Simulation summary

Q: What does r²SCAN give for S at the Σ5 (310)[001] symmetric tilt grain boundary in bcc Mo (interstitial impurity, 1.27 impurity atoms per nm²)?
A: The nearest-neighbor S-Mo distance (shortest) is 2.35 Å, the Bader partial charge on the S solute is -1.33 e and the normal expansion relative to the clean grain boundary is 0.12 Å.

Q: What does PBEsol + Landauer transport give for B at the (10$\bar{1}$2)[1$\bar{2}$10] symmetric tilt grain boundary in hcp Ru (interstitial impurity, 1.46 impurity atoms per nm²) (remark: the same calculation in r2SCAN missed its lab check on pure metals' clean boundaries; may not be converged)?
A: The increase in resistance-area product over the clean boundary is -0.016 fΩ m², the resistance–area product (RA) is 0.528 fΩ m², the ⟨R⟩, average electron reflection probability is 47.8 % and the areal Landauer conductance is 0.9048 ×10¹⁵ S/m².